DFT results

Compound  Space group  Case  Functional  Remark  Result
baddeleyite-type HfO₂  -  H-Sn pair (Hᵢ–Sn_Hf), charge 0, spin 1/2, about C1 symmetry, nucleus: O with 3 Hf at 2.12 to 2.20 Å and 1 Sn at 2.24 Å, 2.24 Å from the atom with the most spin  r2SCAN on HSE06 geometries  this charge is never the stable one; in a test radical the isotropic part was over 25% off the all-electron value  Fermi contact hyperfine coupling a_iso of ¹⁷O -105 MHz; axial component of the ¹⁷O hyperfine tensor, (A∥ − A_iso)/2 -12.8 MHz
ZnO  -  Se on the O site, charge +1, spin 1/2, about C1 symmetry, nucleus: O with 4 Zn at 1.95 to 1.99 Å, 3.29 Å from the atom with the most spin  r2SCAN on HSE06 geometries  in a test radical the isotropic part was over 25% off the all-electron value  Fermi contact hyperfine coupling a_iso of ¹⁷O -7.89 MHz; axial component of the ¹⁷O hyperfine tensor, (A∥ − A_iso)/2 -6.60 MHz
monoclinic ZrO2  P21/c  C on O's site, charge +2, spin 1, on the O site with 3 Zr at a mean 2.09 Å, about C1 symmetry, nucleus: O with 4 Zr at 2.15 to 2.28 Å, 2.67 Å from the atom with the most spin  DD-PBE0 on HSE06 geometries  this charge is never the stable one; the ground state is unsure  Fermi contact hyperfine coupling a_iso of ¹⁷O -6.61 MHz; axial component of the ¹⁷O hyperfine tensor, (A∥ − A_iso)/2 -2.44 MHz; quadrupolar coupling constant χ of oxygen-17 -0.53 MHz; local spin population from Voronoi analysis 0.040 electrons
α-quartz SiO₂  -  P-P pair (P_Si–P_Si), charge +1, spin 1/2, about C1 symmetry, nucleus: O with 2 P at 1.50 to 1.93 Å, 1.93 Å from the atom with the most spin  HSE06  this charge is never the stable one  Fermi contact hyperfine coupling a_iso of ¹⁷O -207 MHz; axial component of the ¹⁷O hyperfine tensor, (A∥ − A_iso)/2 -24.5 MHz; quadrupolar coupling constant χ of oxygen-17 -6.66 MHz; asymmetry parameter η 0.47; local spin population from Voronoi analysis 0.167 electrons; spin-up minus spin-down s occupation in the atom's PAW sphere 0.023 electrons
ZnGaInO₄  P2/m  H-Zn pair (Hᵢ–Zn_Ga), Ga and Zn ordered in rows, charge +1, spin 1/2, about C1 symmetry, nucleus: O with 1 Zn at 1.97 Å and 3 In at 2.17 to 2.19 Å, 2.88 Å from the atom with the most spin  PBEsol on HSE06 geometries  -  Fermi contact hyperfine coupling a_iso of ¹⁷O -4.55 MHz; axial component of the ¹⁷O hyperfine tensor, (A∥ − A_iso)/2 -11.1 MHz; quadrupolar coupling constant χ of oxygen-17 -1.24 MHz; local spin population from Voronoi analysis 0.068 electrons
theta-Al2O3  C2/m  vacancy of Al, charge +2, spin 3/2, on the Al site with 4 O at a mean 1.77 Å, about C1 symmetry, nucleus: O with 1 O at 1.32 Å and 2 Al at 1.92 to 2.10 Å, 5.35 Å from the atom with the most spin  DD-PBE0 on HSE06 geometries  a lower, rearranged state exists; the state is in doubt; the ground state is unsure  Fermi contact hyperfine coupling a_iso of ¹⁷O -12.4 MHz; axial component of the ¹⁷O hyperfine tensor, (A∥ − A_iso)/2 -18.7 MHz; quadrupolar coupling constant χ of oxygen-17 -14.8 MHz; local spin population from Voronoi analysis 0.297 electrons
β-Ga₂O₃  -  Cu on the Ga site, charge +1, spin 3/2, on the Ga site with 6 O at a mean 2.00 Å, about Cs symmetry, nucleus: O with 2 Ga at 1.84 to 1.94 Å and 1 Cu at 1.95 Å, 1.95 Å from the atom with the most spin, mean of 2 alike  HSE06  -  Fermi contact hyperfine coupling a_iso of ¹⁷O -21.3 MHz; axial component of the ¹⁷O hyperfine tensor, (A∥ − A_iso)/2 -9.73 MHz; quadrupolar coupling constant χ of oxygen-17 6.30 MHz; asymmetry parameter η 0.46; local spin population from Voronoi analysis 0.175 electrons; spin-up minus spin-down s occupation in the atom's PAW sphere 0.009 electrons